First-principles data

## Co<sub>4</sub>MgZr [F-43m, no. 216], neutral cobalt monovacancy (V<sub>Co</sub>), simulation box of 24 atoms
r2SCAN results
mean outward shift of the defect site's first shell of neighbours: -0.042 Å
largest shift of a host atom: 0.043 Å

## BiInSb6Te12 [P1], neutral Sb vacancy (site 1 of 6), 40-atom cell
r2SCAN+D3(BJ) results
mean outward shift of the defect site's first shell of neighbours: -0.061 Å
largest shift of a host atom: 0.264 Å

## AsCu<sub>2</sub>O<sub>4</sub> [I4<sub>1</sub>/amd, no. 141], neutral copper on the arsenic site (Cu<sub>As</sub>), simulation box of 28 atoms
r2SCAN results
mean outward shift of the defect site's first shell of neighbours: 0.264 Å
largest shift of a host atom: 0.299 Å

## InPd<sub>2</sub>RhSn<sub>2</sub>Y<sub>3</sub> [Cm, no. 8], neutral palladium monovacancy (V<sub>Pd</sub>), simulation box of 27 atoms
r2SCAN results
mean outward shift of the defect site's first shell of neighbours: 0.007 Å
largest shift of a host atom: 0.212 Å

## Sc2Zn2O5 [R3m], neutral O vacancy (site 5 of 5), 36-atom cell
r2SCAN results
mean outward shift of the defect site's first shell of neighbours: -0.057 Å
largest shift of a host atom: 0.452 Å

## Ag<sub>5</sub>Au<sub>7</sub> [C2/m, no. 12], neutral silver monovacancy (V<sub>Ag</sub>) (next to 4 Ag and 8 Au), simulation box of 36 atoms
r2SCAN results
mean outward shift of the defect site's first shell of neighbours: -0.045 Å
largest shift of a host atom: 0.082 Å

## SrCaMgPSb [Cc], neutral Sr-on-Mg antisite, 30-atom cell
r2SCAN results
mean outward shift of the defect site's first shell of neighbours: 0.191 Å
largest shift of a host atom: 0.270 Å

## Cs<sub>2</sub>O<sub>13</sub>V<sub>5</sub> [I4mm, no. 107], neutral oxygen monovacancy (v<sub>O</sub>) (site 3 of 4), simulation box of 40 atoms
r2SCAN results
mean outward shift of the defect site's first shell of neighbours: 0.291 Å
largest shift of a host atom: 0.358 Å

## InN<sub>8</sub>Sc<sub>6</sub>Y [R3m, no. 160], neutral indium on the scandium site (In<sub>Sc</sub>) (site 3 of 6), simulation box of 48 atoms
r2SCAN results
mean outward shift of the defect site's first shell of neighbours: 0.066 Å
largest shift of a host atom: 0.066 Å

## GeNi<sub>5</sub>Pt<sub>3</sub>Si<sub>3</sub> [Pm, no. 6], neutral platinum monovacancy (V<sub>Pt</sub>) (14-fold site), simulation box of 24 atoms
r2SCAN results
remark: doubtful: a label or description may not fit the structure that was computed
mean outward shift of the defect site's first shell of neighbours: -0.028 Å

## GeLa<sub>4</sub>P<sub>2</sub>Se [P2/m, no. 10], neutral lanthanum monovacancy (V<sub>La</sub>) (next to 2 Ge, 3 P and 1 Se), simulation box of 32 atoms
r2SCAN results
mean outward shift of the defect site's first shell of neighbours: 0.088 Å
largest shift of a host atom: 0.168 Å

## Mo4SSeTe6 [Cm], neutral Te-on-Mo antisite (site 3 of 4), 24-atom cell
r2SCAN+rVV10 results
mean outward shift of the defect site's first shell of neighbours: 0.278 Å
largest shift of a host atom: 0.649 Å

## Sc8Se [P-62m], neutral Sc vacancy (13-fold site), 27-atom cell
r2SCAN results
mean outward shift of the defect site's first shell of neighbours: -0.011 Å
largest shift of a host atom: 0.198 Å

## Mg<sub>3</sub>S<sub>2</sub>Te<sub>4</sub>Zn<sub>3</sub> [Cm, no. 8], neutral tellurium on the zinc site (Te<sub>Zn</sub>) (site 2 of 3), simulation box of 36 atoms
HSE06 results
mean outward shift of the defect site's first shell of neighbours: 0.312 Å
largest shift of a host atom: 0.448 Å

## Al<sub>2</sub>C<sub>3</sub>HfTi<sub>4</sub> [R-3m, no. 166], neutral carbon monovacancy (V<sub>C</sub>) (next to 3 Hf and 3 Ti), simulation box of 40 atoms
r2SCAN results
mean outward shift of the defect site's first shell of neighbours: 0.061 Å
largest shift of a host atom: 0.086 Å

## C<sub>4</sub>HgN<sub>4</sub>S<sub>4</sub>Zn [P1, no. 1], neutral carbon on the nitrogen site (C<sub>N</sub>), simulation box of 28 atoms
r2SCAN results
mean outward shift of the defect site's first shell of neighbours: 0.148 Å
largest shift of a host atom: 0.165 Å

## AlMo<sub>6</sub>Ti [C2/m, no. 12], neutral molybdenum monovacancy (V<sub>Mo</sub>) (next to 3 Al, 10 Mo and 1 Ti), simulation box of 24 atoms
r2SCAN results
mean outward shift of the defect site's first shell of neighbours: -0.013 Å
largest shift of a host atom: 0.047 Å

## InAl3As4 [I212121], neutral As vacancy (next to 4 Al), 32-atom cell
r2SCAN results
mean outward shift of the defect site's first shell of neighbours: -0.142 Å
largest shift of a host atom: 0.744 Å

## YZn2Al2 [I4/mmm], neutral Y-on-Al antisite, 25-atom cell
r2SCAN results
mean outward shift of the defect site's first shell of neighbours: 0.115 Å
largest shift of a host atom: 0.174 Å

## BaMg<sub>2</sub>Si<sub>2</sub>Sr [P4mm, no. 99], neutral silicon monovacancy (V<sub>Si</sub>) (site 1 of 2), simulation box of 24 atoms
r2SCAN results
mean outward shift of the defect site's first shell of neighbours: 0.018 Å
largest shift of a host atom: 0.143 Å

## MoNi<sub>4</sub>Si<sub>4</sub>Ti<sub>3</sub> [Pm, no. 6], neutral titanium on the nickel site (Ti<sub>Ni</sub>) (site 1 of 4), simulation box of 24 atoms
r2SCAN results
mean outward shift of the defect site's first shell of neighbours: 0.119 Å
largest shift of a host atom: 0.139 Å

## GeLa<sub>2</sub>NiO<sub>6</sub> [C2/m, no. 12], neutral lanthanum monovacancy (V<sub>La</sub>), simulation box of 30 atoms
r2SCAN results
remark: not the ground state
mean outward shift of the defect site's first shell of neighbours: 0.253 Å
largest shift of a host atom: 0.339 Å

## In<sub>8</sub>SSe<sub>3</sub>Te<sub>4</sub> [P3m1, no. 156], neutral tellurium on the selenium site (Te<sub>Se</sub>) (site 2 of 3), simulation box of 48 atoms
rVV10 results
mean outward shift of the defect site's first shell of neighbours: 0.130 Å
largest shift of a host atom: 0.134 Å

## CGe<sub>6</sub>Si<sub>5</sub>Sn<sub>2</sub> [P1, no. 1], neutral germanium monovacancy (V<sub>Ge</sub>) (site 2 of 6), simulation box of 28 atoms
r2SCAN results
mean outward shift of the defect site's first shell of neighbours: -0.425 Å
largest shift of a host atom: 1.708 Å

## As<sub>2</sub>Ni<sub>4</sub>Y [P4<sub>2</sub>/mnm, no. 136], neutral arsenic monovacancy (V<sub>As</sub>), simulation box of 28 atoms
r2SCAN results
mean outward shift of the defect site's first shell of neighbours: -0.008 Å
largest shift of a host atom: 0.402 Å

## Nb6WRh [Pm-3], neutral Rh-on-Nb antisite, 32-atom cell
r2SCAN results
mean outward shift of the defect site's first shell of neighbours: -0.017 Å
largest shift of a host atom: 0.092 Å

## AuBi<sub>5</sub>Ca<sub>8</sub> [I-4, no. 82], neutral bismuth monovacancy (V<sub>Bi</sub>) (site 1 of 2), simulation box of 28 atoms
r2SCAN results
mean outward shift of the defect site's first shell of neighbours: 0.156 Å
largest shift of a host atom: 0.251 Å

## MgPbSSe [P-6m2, no. 187], neutral selenium on the lead site (Se<sub>Pb</sub>), simulation box of 32 atoms
r2SCAN+rVV10 results
mean outward shift of the defect site's first shell of neighbours: -0.017 Å
largest shift of a host atom: 0.600 Å

## ScCu8Sn3 [P3m1], neutral Cu-on-Sn antisite (next to 12 Cu, 1 Sc and 3 Sn), 36-atom cell
r2SCAN results
mean outward shift of the defect site's first shell of neighbours: -0.074 Å
largest shift of a host atom: 0.359 Å

## ICl (iodine(I) chloride) [Cm, no. 8], neutral chlorine monovacancy (V<sub>Cl</sub>) (1-fold site), simulation box of 32 atoms
r2SCAN+D3(BJ) results
mean outward shift of the defect site's first shell of neighbours: -0.889 Å
largest shift of a host atom: 1.023 Å

## AlI<sub>4</sub>In [P2<sub>1</sub>/m, no. 11], neutral aluminum on the indium site (Al<sub>In</sub>), simulation box of 24 atoms
r2SCAN+rVV10 results
mean outward shift of the defect site's first shell of neighbours: -0.018 Å
largest shift of a host atom: 0.145 Å

## Ba<sub>2</sub>Bi<sub>4</sub>CaPd<sub>3</sub> [P-4m2, no. 115], neutral bismuth monovacancy (V<sub>Bi</sub>) (site 3 of 3), simulation box of 30 atoms
r2SCAN results
mean outward shift of the defect site's first shell of neighbours: -0.052 Å
largest shift of a host atom: 0.529 Å